According to HSE06 on r2SCAN geometries, an In atom (bonded to 6 O; 2.79 Å from the defect) at interstitial H (charge +1; as a hydroxyl; nearest metals In at 2.7 Å, In at 2.7 Å, In at 2.8 Å, In at 3.2 Å and Ga at 3.4 Å) in amorphous phase of In-Ga-Zn-O with 2:1:1 cation stoichiometry (remark: such values missed their lab check, which had only other elements; a learned potential made the glass) has a ¹¹⁵In nuclear quadrupole coupling constant (C_Q) of -131 MHz.

At the HSE06 on r2SCAN geometries level, an In atom (bonded to 5 O; 3.33 Å from the defect) at interstitial H (charge -1; as a hydroxyl; nearest metals Ga at 2.5 Å, Zn at 2.5 Å, Ga at 2.9 Å, Zn at 2.9 Å and Zn at 3.2 Å) in low-density non-crystalline InGaZnO4 (mass density 4.75 g/cm³) (remark: such values missed their lab check, which had only other elements; a learned potential made the glass; metals trap two of the electrons, and in HSE06 such forms are almost never as stable as charge +1; includes a lasting rearrangement of the glass) shows a ¹¹⁵In nuclear quadrupole coupling constant (C_Q) of 386 MHz.

According to LAK on r2SCAN geometries, an In atom (bonded to 5 O; 2.73 Å from the defect) at an O vacancy holding one H (charge +1; as H on metal; the missing O was bonded to 4 In; nearest metals In at 2.0 Å, In at 2.3 Å, In at 2.6 Å, In at 2.7 Å and Ga at 3.4 Å) in amorphous phase of In-Ga-Zn-O with 10:1:1 cation stoichiometry (remark: such values missed their lab check, which had only other elements; a learned potential made the glass) has a ¹¹⁵In nuclear quadrupole coupling constant (C_Q) of 361 MHz.

At the LAK on r2SCAN geometries level, an In atom (neighbours O at 2.18, 2.19, 2.20, 2.26 and 2.38 Å; H at 1.79 Å; nearest metal Zn at 3.04 Å; 1.79 Å from the defect) at an O vacancy holding one H (charge +1; as H on metal; the missing O was bonded to 3 In; nearest metals In at 2.0 Å, In at 2.3 Å, In at 2.5 Å, Zn at 3.6 Å and In at 3.7 Å) in amorphous phase of In-Ga-Zn-O with 3:1:2 cation stoichiometry (remark: such values missed their lab check, which had only other elements; a learned potential made the glass) shows a ¹¹⁵In nuclear quadrupole coupling constant (C_Q) of -288 MHz and an asymmetry parameter of the nuclear quadrupole interaction of 0.56.

According to r2SCAN with semicore states, an In atom (bonded to 5 O at 1.99 to 2.23 Å) in amorphous InGaO_x (In/Ga = 2/1) (quenched sample no. 1, free of defects) (remark: such values missed their lab check, which had only other elements; a learned potential made the glass; the sign means little, as η is near 1) has a ¹¹⁵In nuclear quadrupole coupling constant (C_Q) of 212 MHz.

At the HSE06 on r2SCAN geometries level, an In atom (bonded to 6 O; 3.91 Å from the defect) at an O vacancy holding one H (charge +1; as H on metal; the missing O was bonded to 3 Ga; nearest metals Ga at 1.8 Å, Ga at 1.8 Å, Ga at 2.2 Å, Ga at 3.5 Å and Ga at 3.9 Å) in amorphous InGaO_x (In/Ga = 1/5) (remark: such values missed their lab check, which had only other elements; a learned potential made the glass; the sign means little, as η is near 1) shows a ¹¹⁵In nuclear quadrupole coupling constant (C_Q) of 128 MHz.

At the r2SCAN level, an In atom (bonded to 6 O; 3.20 Å from the defect) at interstitial H (charge -1; as H on metal; nearest metals In at 2.0 Å, In at 2.0 Å, In at 2.7 Å, In at 3.1 Å and In at 3.2 Å) in amorphous InZnO_x (In/Zn = 5/1) (remark: such values missed their lab check, which had only other elements; a learned potential made the glass; usually not the lowest form at this charge; includes a lasting rearrangement of the glass) shows a ¹¹⁵In nuclear quadrupole coupling constant (C_Q) of 238 MHz and an asymmetry parameter of the nuclear quadrupole interaction of 0.58.

At the HSE06 on r2SCAN geometries level, an In atom (bonded to 6 O; to 5 O without the defect; 2.53 Å from the defect) at interstitial H (charge -1; as a hydroxyl; nearest metals Ga at 2.3 Å, In at 2.5 Å, In at 2.5 Å, In at 2.8 Å and Ga at 2.9 Å) in amorphous phase of In-Ga-Zn-O with 3:1:1 cation stoichiometry (remark: such values missed their lab check, which had only other elements; a learned potential made the glass; it may ionize in a larger cell; metals trap two of the electrons, and in HSE06 such forms are almost never as stable as charge +1; includes a lasting rearrangement of the glass) shows a ¹¹⁵In nuclear quadrupole coupling constant (C_Q) of 110 MHz.

At the r2SCAN level, an In atom (bonded to 5 O; 3.92 Å from the defect) at an O vacancy holding two H (charge 0; as two H on metals; the missing O was bonded to 3 In; nearest metals In at 1.9 Å, In at 2.2 Å, In at 2.3 Å, Zn at 2.9 Å and Zn at 3.2 Å) in amorphous phase of In-Ga-Zn-O with 4:2:3 cation stoichiometry (remark: such values missed their lab check, which had only other elements; a learned potential made the glass) shows a ¹¹⁵In nuclear quadrupole coupling constant (C_Q) of -187 MHz and an asymmetry parameter of the nuclear quadrupole interaction of 0.58.

At the r2SCAN level, an In atom (neighbours O at 2.02, 2.05, 2.23, 2.29, 2.33 and 2.60 Å; nearest metal Ga at 3.24 Å; 2.66 Å from the defect) at interstitial H (charge +1; as a hydroxyl; nearest metals Ga at 2.5 Å, In at 2.7 Å, Zn at 2.7 Å, In at 2.9 Å and Ga at 2.9 Å) in amorphous phase of In-Ga-Zn-O with 1:2:1 cation stoichiometry (remark: such values missed their lab check, which had only other elements; a learned potential made the glass) shows a ¹¹⁵In nuclear quadrupole coupling constant (C_Q) of -402 MHz and an asymmetry parameter of the nuclear quadrupole interaction of 0.30.

At the HSE06 on r2SCAN geometries level, an In atom (bonded to 6 O; to 5 O without the defect; 3.50 Å from the defect) at interstitial H (charge -1; as H on metal; nearest metals In at 1.8 Å, Zn at 2.3 Å, Zn at 2.6 Å, Zn at 2.7 Å and In at 3.2 Å) in amorphous InZnO_x (In/Zn = 1/1) (remark: such values missed their lab check, which had only other elements; a learned potential made the glass; usually not the lowest form at this charge) shows a ¹¹⁵In nuclear quadrupole coupling constant (C_Q) of -319 MHz.

At the r2SCAN level, an In atom (bonded to 5 O; 3.26 Å from the defect) at interstitial H (charge -1; as a hydroxyl; nearest metals Ga at 2.4 Å, In at 2.4 Å, Zn at 2.5 Å, Zn at 2.7 Å and In at 3.1 Å) in amorphous In-Ga-Zn oxide (In:Ga:Zn = 2:2:1) (remark: such values missed their lab check, which had only other elements; a learned potential made the glass; metals trap two of the electrons, and in HSE06 such forms are almost never as stable as charge +1; includes a lasting rearrangement of the glass) shows a ¹¹⁵In nuclear quadrupole coupling constant (C_Q) of -295 MHz and an asymmetry parameter of the nuclear quadrupole interaction of 0.88.

According to LAK on r2SCAN geometries, an In atom (bonded to 5 O; 2.86 Å from the defect) at interstitial H (charge -1; as a hydroxyl; nearest metals Zn at 2.4 Å, In at 2.6 Å, In at 2.8 Å, In at 2.9 Å and In at 3.1 Å) in amorphous phase of In-Ga-Zn-O with 5:1:6 cation stoichiometry (remark: such values missed their lab check, which had only other elements; a learned potential made the glass; metals trap two of the electrons, and in HSE06 such forms are almost never as stable as charge +1; includes a lasting rearrangement of the glass) has a ¹¹⁵In nuclear quadrupole coupling constant (C_Q) of 253 MHz.

At the HSE06 on r2SCAN geometries level, an In atom (bonded to 6 O; 2.58 Å from the defect) at an O vacancy (charge +2; the missing O was bonded to 1 In, 1 Ga and 2 Zn; nearest metals Zn at 2.0 Å, Zn at 2.3 Å, In at 2.6 Å, Ga at 2.9 Å and Ga at 3.2 Å) in amorphous phase of In-Ga-Zn-O with 5:1:3 cation stoichiometry (remark: such values missed their lab check, which had only other elements; a learned potential made the glass; includes a lasting rearrangement of the glass) shows a ¹¹⁵In nuclear quadrupole coupling constant (C_Q) of 217 MHz.

At the LAK on r2SCAN geometries level, an In atom (bonded to 4 O at 2.05 to 2.12 Å) in amorphous In2O3 (defect-free, quenched sample 1) (remark: such values missed their lab check, which had only other elements; a learned potential made the glass) shows a ¹¹⁵In nuclear quadrupole coupling constant (C_Q) of 185 MHz.

At the HSE06 on r2SCAN geometries level, an In atom (bonded to 6 O; 3.13 Å from the defect) at an O vacancy holding two H (charge 0; as two H on metals; the missing O was bonded to 3 In and 1 Ga; nearest metals In at 2.2 Å, In at 2.2 Å, In at 2.2 Å, Ga at 2.3 Å and In at 3.1 Å) in amorphous In-Ga-Zn oxide (In:Ga:Zn = 4:1:1) (remark: such values missed their lab check, which had only other elements; a learned potential made the glass) shows a ¹¹⁵In nuclear quadrupole coupling constant (C_Q) of 133 MHz.

At the LAK on r2SCAN geometries level, an In atom (bonded to 6 O at 2.12 to 2.32 Å) in amorphous InGaO_x (In/Ga = 3/1) (quenched sample no. 2, free of defects) (remark: such values missed their lab check, which had only other elements; a learned potential made the glass) shows a ¹¹⁵In nuclear quadrupole coupling constant (C_Q) of -194 MHz.

According to LAK on r2SCAN geometries, an In atom (bonded to 5 O; 3.86 Å from the defect) at an O vacancy (charge 0; the missing O was bonded to 4 In; nearest metals In at 1.9 Å, In at 2.1 Å, In at 2.2 Å, Ga at 3.3 Å and In at 3.6 Å) in amorphous InGaO_x (In/Ga = 1/2) (remark: such values missed their lab check, which had only other elements; a learned potential made the glass) has a ¹¹⁵In nuclear quadrupole coupling constant (C_Q) of -159 MHz.

At the r2SCAN with semicore states level, an In atom (bonded to 5 O at 2.08 to 2.13 Å) in amorphous In-Ga-Zn oxide (In:Ga:Zn = 1:1:2) (defect-free, quenched sample 2) (remark: such values missed their lab check, which had only other elements; a learned potential made the glass) shows a ¹¹⁵In nuclear quadrupole coupling constant (C_Q) of 327 MHz.